Calculated properties

Langmuir–Hinshelwood reaction between Al(N(CH₃)₂)3* and IrCl(CO)₃* yielding Al(N(CH₃)₂)3Cl* and Ir(CO)₃* on the Al/Ir-terminated IrAl(110) slab by optB88-vdW//rev-vdW-DF2 (remark: the same calculation in rev-vdW-DF2 missed its lab check; a much lower path may exist) → activation barrier from the separately adsorbed reactants 1.32 eV
gas-phase reaction Nb(NEtMe)5 → Nb(NHMe)(NEtMe)4 + C2H4 by ωB97M(2)//PBE0-D3(BJ) (remark: not checked against measurements) → activation enthalpy at 298 K (one step) 290.7 kJ/mol
an adlayer of SiH3 on Si-terminated C49-TiSi2(021) (axes a < c < b), 1.36 nm² cell by optB88-vdW//rev-vdW-DF2 (remark: not checked against measurements; the surface itself rearranges) → mean formation energy per adsorbate (8.1 per nm², against SiH4(g) and H2(g)) -0.32 eV
random zinc-blende Ga0.5In0.5As alloy by DFT-r2SCAN → mean Bader charge of In 0.84 e, mean Bader charge of Ga 0.77 e, mean Bader charge of As -0.80 e
RuAl (CsCl prototype) with Al replaced by Sn at the Σ5 [001](310) STGB, with 1.18 solute atoms per square nanometre by RPBE (remark: not checked against measurements) → segregation energy from the same sort of site in bulk RuAl (negative if bound) (most stable site) -0.13 eV
surface-bound AlH₂(MeNC(Me)NMe) on Ru(0001), Me-amd: N,N'-dimethylacetamidinate by r2SCAN+rVV10//rev-vdW-DF2 (remark: the same calculation in rev-vdW-DF2 missed its lab check; some starts fell apart, so it may be short-lived) → adsorption energy (negative if bound) -4.09 eV, formation energy (against Al(s), CH4(g), NH3(g) and H2(g)) 0.67 eV
M-phase (P21/c) ZrO₂ (111) film with 5 layers of metal ions and vacuum on both sides, adsorbate density 1 NH₃/49 Å² on each face by one-shot HSE06 on r2SCAN+rVV10 orbitals and geometries (remark: not checked against measurements; sensitive to the arrangement of H; the k-mesh can miss a band edge) → ionisation energy (mean of both faces) 6.78 eV, electron affinity (mean of both faces) 1.31 eV, calculated band gap (counting any surface states) 5.47 eV
alpha-GaN, Sc_{Ga}-Hᵢ complex, charge +1, Cs symmetry, local vibrational mode: the 5th highest of 5, mostly of atoms other than the defect's H, in a phonon gap by DFT-r2SCAN (remark: its lab check passed, but had no case like this) → isotope shift of the harmonic wavenumber (¹⁵N in place of ¹⁴N at an N 1.02 Å from the defect's H) -12.1 cm-1
surface-fluorinated monoclinic HfO₂(1̄11) (F coverage: 18.3 atoms/nm²), reaction Hf(acnac)* + 3 F* → Hf vacancy + HfF3(acnac)(g) (acnac = 4-iminopent-2-en-2-olate) at a top Hf atom (originally bonded to already come out onto the surface, 6.3 Å from its site, and has 6 F), restructured surface, 1.31 nm² supercell by RPBE//r2SCAN+rVV10 (remark: not checked against measurements; the surface has many rebuilt forms, and lower ones may exist; the surface is metastable, as it has a lower form) → desorption energy of the etch product 0.22 eV
InGaZnO₄:Sb (R3m, 11.1% substitution on the Zn site, [Sb] = 1.4×10²¹ cm⁻³), gallium and zinc occupying different crystal layers, neutral dopant superlattice, r2SCAN cell parameters of the undoped host, SOC excluded by TASK on r2SCAN geometries (remark: not checked against measurements) → dopant scattering potential for electrons (rms matrix element times cell volume, between states 0.73 Å⁻¹ apart and 1.51 eV from the band edge) 150 eV Å³
an NbOI2-type monolayer of NbOCl2, uniform polarization reversal at fixed lattice, s is the path length over all atoms by r2SCAN+rVV10 (remark: not checked against measurements) → polar displacement of the metals along the metal-oxygen chain axis at s = 0.04 Å 0.11 Å, polar displacement of the metals along the metal-oxygen chain axis at s = 0.09 Å 0.08 Å, polar displacement of the metals along the metal-oxygen chain axis at s = 0.14 Å 0.05 Å, polar displacement of the metals along the metal-oxygen chain axis at s = 0.2 Å 0.02 Å, polar displacement of the metals along the metal-oxygen chain axis at s = 0.26 Å 0.00 Å
Br adsorbed on clean Mo(110), coverage 7.2 nm⁻², removal of one surface atom as MoBr4(g), periodic surface cell, 0.84 nm² in area by r2SCAN+rVV10 (remark: not checked against measurements; an upper bound) → removal energy (at the easiest site found, with any ligands taken from the surface) 9.39 eV